Calculations on BaAuIn₅ (P4/mmm) with HSE06 hybrid DFT (remark: doubtful: the k-mesh, or the interpolation on it, may be too coarse) yield a density of states within about 0.2 eV of the Fermi level of 0.391 states/eV per atom.
Calculations on Be4ZrTi (Immm) (+0.5% biaxial strain in the (001) plane) with r2SCAN meta-GGA yield a lowest optical phonon at the zone centre (negative if imaginary) of 85.60 cm⁻¹.
With MACE-MPA-0 (machine-learned potential), we obtain for Ti₂Si₃C₅ (P3m1) a volume of 12 Å³ per atom.
With r2SCAN meta-GGA, we obtain for In₄NAs₃ (Amm2) a volume of 25 Å³ per atom.
Calculations on CsNaS (P6₃/mmc) with DFT (PBEsol) yield a long-wavelength refractive index (mean over directions) of 1.972 and a birefringence (extraordinary less ordinary index) of 0.082.
Calculations on SrGaAlTeSe₃ (Aem2) with r2SCAN meta-GGA yield a volume of 29 Å³ per atom.
With r2SCAN meta-GGA, we obtain for Mg₂Nb₂Ti (I4/mmm) (lattice parameters set to Mg₂Hf₂Ti values) (remark: without LO-TO splitting) a highest zone-center phonon frequency of 252 cm⁻¹.
Calculations on In3Ga2N4As (R3m) (+0.75% uniaxial strain along [0001]) with DFT (PBEsol) yield a volume of 16 Å³ per atom.
Calculations on ordered BaZr₀.₅Ti₀.₅N₂ (P4mm) with LAK yield a volume of 18 Å³ per atom.
With HSEsol, we obtain for Co₂CuAl (Fm-3m) a net magnetic moment of 0.9 μB per atom.
With r2SCAN meta-GGA, we obtain for Pb₅SnTe₆ (C2/m) (+2.25% biaxial strain parallel to (100), zero out-of-plane strain) an energy relative to the unstrained cell of 9.841 meV/atom and a mean in-plane stress, positive in tension of 1.937 GPa.
With HSE06 hybrid DFT, we obtain for MgHfIrAl (F-43m) a formation energy of -0.6 eV per atom.
With HSE06 hybrid DFT, we obtain for CsKBaMnBr₆ (P3m1) a density of 3.314 g/cm³, a mean distance to the nearest neighbour of 2.921 Å, a lattice constant a of 7.906 Å, a lattice constant c of 7.808 Å, a mean distance from Cs to its 9 nearest neighbours of 3.869 Å and a mean distance from K to its 9 nearest neighbours of 3.805 Å.
With r²SCAN+rVV10, we obtain for Sn₃TeSe₅ (R3) (remark: doubtful: it relaxed to a cell whose proportions differ from the given one's by over 8%) a mean electron effective mass of 0.29 electron masses.
With HSE12, we obtain for Ti₃Mo₂Si₂C₇ (R3m) (-2.25% equibiaxial strain in (0001)) an energy relative to the unstrained cell of 16.22 meV/atom and a mean in-plane stress, positive in tension of -10.13 GPa.
With DFT (PBEsol), we obtain for TaIrRhZn (I-4m2) a formation energy of -0.6 eV per atom.
Calculations on TiMnRhSn (F-43m) with HSEsol yield a lowest optical phonon at the zone centre (negative if imaginary) of 224.2 cm⁻¹.
With TASK, we obtain for CsCdBi (P4/nmm) a density of states within about 0.2 eV of the Fermi level of 0.077 states/eV per atom.
Calculations on MoCo₂Al₃ (P4/mmm) with DFT (PBEsol) yield a formation energy of -0.4 eV per atom.
Calculations on Gd5ScTeO12 (P1) with DFT (PBEsol) yield a net magnetic moment of 1.8 μB per atom.
With DFT (PBEsol), we obtain for CdNbPd₂ (P4/mmm) an elastic constant C13 of 134.5 GPa, an elastic constant C33 of 231.9 GPa, an elastic constant C44 of 88.65 GPa, a Poisson's ratio (Hill average) of 0.323, a longitudinal speed of sound in a polycrystal of 4.905 km/s and a transverse speed of sound in a polycrystal of 2.509 km/s.
With PET-OMAD-S (machine-learned potential), we obtain for Zr₂InC (R3m) an elastic constant C44 of 61.64 GPa, a Poisson's ratio (Hill average) of 0.236, a longitudinal speed of sound in a polycrystal of 5.331 km/s, a transverse speed of sound in a polycrystal of 3.132 km/s and an elastic Debye temperature of 395.2 K.
With HISS+SOC, we obtain for MgNb₂Ti (P4/mmm) (lattice parameters set to MgZr₂Ti values) a calculated band gap of 0.0 eV.
With DFT (PBEsol), we obtain for PdPtGeSi (Pmc21) an elastic Debye temperature of 331.3 K.
With optPBE-vdW, we obtain for Ti₂AlSn (I-4m2) a volume of 18 Å³ per atom.
Calculations on LaScCu₂ (Fm-3m) with PET-OMAD-S (machine-learned potential) (remark: without LO-TO splitting) yield a highest zone-center phonon frequency of 159 cm⁻¹.
With HSE12s+SOC, we obtain for TiAuIn₂ (P4/mmm) ([001] axis strained uniaxially by -2.4%) a calculated band gap of 0.0 eV.
Calculations on Ca₂Ag (I4/mmm) with PET-OMAD-S (machine-learned potential) yield a lowest optical phonon at the zone centre (negative if imaginary) of 108.9 cm⁻¹.
With HISS, we obtain for CeSnO₄ (P4/mmm) (-1.5% equibiaxial strain in (001)) a calculated smallest direct gap of 3.481 eV, an energy relative to the unstrained cell of 8.876 meV/atom and a mean in-plane stress, positive in tension of -8.391 GPa.
With PET-OMAD-S (machine-learned potential), we obtain for AlGaS₂Te (Cc) a transverse speed of sound in a polycrystal of 2.275 km/s and an elastic Debye temperature of 256.1 K.
Calculations on YRuCu (Imma) (+2% biaxial strain parallel to (001), zero out-of-plane strain) with DFT (PBEsol) yield a lowest optical phonon at the zone centre (negative if imaginary) of 109.9 cm⁻¹.
Calculations on SrMgLaIn (P4mm) with LAK yield a calculated band gap of 0.0 eV.